Task: estimate the DFT-PBEsol result for the Ruddlesden-Popper phase Ba₃Ti₂O₇ ((001) film at +2% biaxial strain, space group Fmm2, the ideal Ruddlesden-Popper cell's axes a ≤ b) (remark: the same calculation in r2SCAN+rVV10 missed its lab check; the cell is polar, so this may be a frozen ferroelectric's response; r2SCAN+rVV10 missed a lab check of how strain shifts anatase's soft mode).
Answer: soft-mode frequency ω_s in the a direction 141 cm^-1, frequency of the b-polarised soft phonon 141 cm^-1, soft-mode frequency ω_s in the c direction 175 cm^-1, proportion of the ionic dielectric response along a arising from the soft phonon 0.32, soft-mode share of the b-axis lattice permittivity 0.32 and Δε_soft/ε_ion along c 0.35

Task: estimate the r2SCAN+rVV10 result for rutile-phase TiO₂ containing 2 Al in place of Ti and 1 vacant O site per 16 formula units (lowest arrangement found, (110) film at -2% biaxial strain, space group Fmm2, the ideal rutile cell's axes a ≤ b) (remark: this method missed its lab check; the rutile cell can't hold a distortion that may lower it; for one orientation of the dopants; the cell is polar, so this may be a frozen ferroelectric's response; r2SCAN+rVV10 missed a lab check of how strain shifts anatase's soft mode; undoped rutile TiO2 comes out much too soft).
Answer: soft-mode frequency ω_s in the a direction 110 cm^-1, frequency of the b-polarised soft phonon 110 cm^-1, soft-mode frequency ω_s in the c direction 85 cm^-1, proportion of the ionic dielectric response along a arising from the soft phonon 0.17, soft-mode share of the b-axis lattice permittivity 0.17 and Δε_soft/ε_ion along c 0.47

Task: estimate the r2SCAN+rVV10 result for perovskite SrTiO3 with 3 Sn for Ti in 8 formula units (one quasi-random cell, stress-free, space group P1, pseudocubic axes a ≤ b ≤ c) (remark: this method missed its lab check; functionals disagree on how polar it is; the cell is polar, so this may be a frozen ferroelectric's response; omits the quantum motion that keeps real SrTiO3 non-polar).
Answer: soft-mode frequency ω_s in the a direction 94 cm^-1, frequency of the b-polarised soft phonon 91 cm^-1, soft-mode frequency ω_s in the c direction 141 cm^-1, proportion of the ionic dielectric response along a arising from the soft phonon 0.11, soft-mode share of the b-axis lattice permittivity 0.45 and Δε_soft/ε_ion along c 0.18

Task: estimate the DFT-PBEsol result for the Ruddlesden-Popper phase Sr₅Ti₄O₁₃ ((001) film at +0.5% biaxial strain, space group Cc, the ideal Ruddlesden-Popper cell's axes a ≤ b) (remark: the same calculation in r2SCAN+rVV10 missed its lab check; functionals disagree on whether it's polar; the cell is polar, so this may be a frozen ferroelectric's response; r2SCAN+rVV10 missed a lab check of how strain shifts anatase's soft mode).
Answer: soft-mode frequency ω_s in the a direction 37 cm^-1, frequency of the b-polarised soft phonon 37 cm^-1, soft-mode frequency ω_s in the c direction 169 cm^-1, proportion of the ionic dielectric response along a arising from the soft phonon 0.12, soft-mode share of the b-axis lattice permittivity 0.12 and Δε_soft/ε_ion along c 0.10

Q: What does DFT (LDA) give for the Ruddlesden-Popper phase Ca₃Zr₂O₇ ((001) film at 0% biaxial strain, space group Cmc21, the ideal Ruddlesden-Popper cell's axes a ≤ b) (remark: the same calculation in r2SCAN+rVV10 missed its lab check; r2SCAN+rVV10 missed a lab check of how strain shifts anatase's soft mode)?
A: The soft-mode frequency ω_s in the a direction is 96 cm^-1, the frequency of the b-polarised soft phonon is 96 cm^-1, the soft-mode frequency ω_s in the c direction is 86 cm^-1, the proportion of the ionic dielectric response along a arising from the soft phonon is 0.12, the soft-mode share of the b-axis lattice permittivity is 0.12 and the Δε_soft/ε_ion along c is 0.32.

Task: estimate the DFT-PBEsol result for r-TiO₂ (rutile phase) ((001) film strained to 25% of the lattice mismatch with IrO₂, space group P42/mnm, ideal rutile axes with a ≤ b) (remark: the same calculation in r2SCAN+rVV10 missed its lab check; r2SCAN+rVV10 missed a lab check of how strain shifts anatase's soft mode; undoped rutile TiO2 comes out much too soft).
Answer: soft-mode frequency ω_s in the a direction 102 cm^-1, frequency of the b-polarised soft phonon 102 cm^-1, soft-mode frequency ω_s in the c direction 77 cm^-1, proportion of the ionic dielectric response along a arising from the soft phonon 0.99, soft-mode share of the b-axis lattice permittivity 0.99 and Δε_soft/ε_ion along c 1

Task: estimate the DFT-PBEsol result for perovskite-type BaTiO₃ ((110) film clamped to the lattice of SrRuO3, space group Amm2, pseudocubic axes a ≤ b) (remark: the same calculation in r2SCAN+rVV10 missed its lab check; the cell is polar, so this may be a frozen ferroelectric's response; r2SCAN+rVV10 missed a lab check of how strain shifts anatase's soft mode).
Answer: soft-mode frequency ω_s in the a direction 192 cm^-1, frequency of the b-polarised soft phonon 192 cm^-1, soft-mode frequency ω_s in the c direction 127 cm^-1, proportion of the ionic dielectric response along a arising from the soft phonon 0.14, soft-mode share of the b-axis lattice permittivity 0.14 and Δε_soft/ε_ion along c 0.98

Q: What does r2SCAN+rVV10 give for hafnium-alloyed rutile TiO₂ containing 6 Hf in place of Ti per 8 formula units (stress-free monoclinic Cm structure, one SQS configuration, indexed on the ideal rutile cell with a ≤ b) (remark: this method missed its lab check; the cell is polar, so this may be a frozen ferroelectric's response; undoped rutile TiO2 comes out much too soft)?
A: The soft-mode frequency ω_s in the a direction is 200 cm^-1, the frequency of the b-polarised soft phonon is 200 cm^-1, the soft-mode frequency ω_s in the c direction is 261 cm^-1, the proportion of the ionic dielectric response along a arising from the soft phonon is 0.36, the soft-mode share of the b-axis lattice permittivity is 0.36 and the Δε_soft/ε_ion along c is 0.22.

Q: What does DFT (LDA) give for the Ruddlesden-Popper phase Sr₂TiO₄ ((001) film clamped to the lattice of SrMoO3, space group Fmm2, the ideal Ruddlesden-Popper cell's axes a ≤ b) (remark: the same calculation in r2SCAN+rVV10 missed its lab check; functionals disagree on how polar it is; the cell is polar, so this may be a frozen ferroelectric's response; its symmetry isn't settled; r2SCAN+rVV10 missed a lab check of how strain shifts anatase's soft mode)?
A: The soft-mode frequency ω_s in the a direction is 19 cm^-1, the frequency of the b-polarised soft phonon is 19 cm^-1, the soft-mode frequency ω_s in the c direction is 224 cm^-1, the proportion of the ionic dielectric response along a arising from the soft phonon is 0.73, the soft-mode share of the b-axis lattice permittivity is 0.73 and the Δε_soft/ε_ion along c is 0.31.

Q: What does DFT-PBEsol give for perovskite GdScO3 ((001) film at -3% biaxial strain, space group P21/m, pseudocubic axes a ≤ b) (remark: the same calculation in r2SCAN+rVV10 missed its lab check; r2SCAN+rVV10 missed a lab check of how strain shifts anatase's soft mode)?
A: The soft-mode frequency ω_s in the a direction is 173 cm^-1, the frequency of the b-polarised soft phonon is 71 cm^-1, the soft-mode frequency ω_s in the c direction is 84 cm^-1, the proportion of the ionic dielectric response along a arising from the soft phonon is 0.17, the soft-mode share of the b-axis lattice permittivity is 0.31 and the Δε_soft/ε_ion along c is 0.22.

Task: estimate the DFT-PBEsol result for r-GeO₂ (rutile phase) (stress-free, space group P42/mnm, the ideal rutile cell's axes a ≤ b) (remark: the same calculation in r2SCAN+rVV10 missed its lab check).
Answer: soft-mode frequency ω_s in the a direction 285 cm^-1, frequency of the b-polarised soft phonon 285 cm^-1, soft-mode frequency ω_s in the c direction 486 cm^-1, proportion of the ionic dielectric response along a arising from the soft phonon 0.84, soft-mode share of the b-axis lattice permittivity 0.84 and Δε_soft/ε_ion along c 1

Task: estimate the r2SCAN+rVV10 result for a (001) superlattice of rutile TiO2 and ZrO2 (2 and 1 cation planes in turn, stress-free, space group C2/c, the ideal rutile cell's axes a ≤ b) (remark: this method missed its lab check; the rutile cell can't hold a distortion that may lower it; its symmetry isn't settled; undoped rutile TiO2 comes out much too soft).
Answer: soft-mode frequency ω_s in the a direction 6 cm^-1, frequency of the b-polarised soft phonon 6 cm^-1, soft-mode frequency ω_s in the c direction 183 cm^-1, proportion of the ionic dielectric response along a arising from the soft phonon 0.16, soft-mode share of the b-axis lattice permittivity 0.16 and Δε_soft/ε_ion along c 0.75

Q: What does DFT (LDA) give for TiO₂ in the anatase structure with Ti-site substitution of 1 Ce per 16 f.u. (stress-free, space group C2, the ideal anatase cell's axes a ≤ b) (remark: the same calculation in r2SCAN+rVV10 missed its lab check)?
A: The soft-mode frequency ω_s in the a direction is 39 cm^-1, the frequency of the b-polarised soft phonon is 39 cm^-1, the soft-mode frequency ω_s in the c direction is 278 cm^-1, the proportion of the ionic dielectric response along a arising from the soft phonon is 0.17, the soft-mode share of the b-axis lattice permittivity is 0.17 and the Δε_soft/ε_ion along c is 0.24.

Task: estimate the r2SCAN+rVV10 result for a (111) SrO/BaO superlattice in the rock-salt structure (period of 2 + 1 cation planes, relaxed to zero stress, P-3m1, pseudocubic frame with a ≤ b ≤ c) (remark: this method missed its lab check).
Answer: soft-mode frequency ω_s in the a direction 184 cm^-1, frequency of the b-polarised soft phonon 184 cm^-1, soft-mode frequency ω_s in the c direction 184 cm^-1, proportion of the ionic dielectric response along a arising from the soft phonon 0.60, soft-mode share of the b-axis lattice permittivity 0.60 and Δε_soft/ε_ion along c 0.60

Task: estimate the r2SCAN+rVV10 result for Ruddlesden-Popper Ca2ZrO4 ((001) film at 0% biaxial strain, space group Pbca, the ideal Ruddlesden-Popper cell's axes a ≤ b) (remark: this method missed its lab check; r2SCAN+rVV10 missed a lab check of how strain shifts anatase's soft mode).
Answer: soft-mode frequency ω_s in the a direction 96 cm^-1, frequency of the b-polarised soft phonon 96 cm^-1, soft-mode frequency ω_s in the c direction 204 cm^-1, proportion of the ionic dielectric response along a arising from the soft phonon 0.14, soft-mode share of the b-axis lattice permittivity 0.14 and Δε_soft/ε_ion along c 0.31

Q: What does DFT-PBEsol give for r-TiO₂ (rutile phase) ((101) film at 0% biaxial strain, space group I212121, the ideal rutile cell's axes) (remark: the same calculation in r2SCAN+rVV10 missed its lab check; its symmetry isn't settled; r2SCAN+rVV10 missed a lab check of how strain shifts anatase's soft mode; undoped rutile TiO2 comes out much too soft)?
A: The soft-mode frequency ω_s in the a direction is 105 cm^-1, the frequency of the b-polarised soft phonon is 105 cm^-1, the soft-mode frequency ω_s in the c direction is 74 cm^-1, the proportion of the ionic dielectric response along a arising from the soft phonon is 0.33, the soft-mode share of the b-axis lattice permittivity is 0.65 and the Δε_soft/ε_ion along c is 0.99.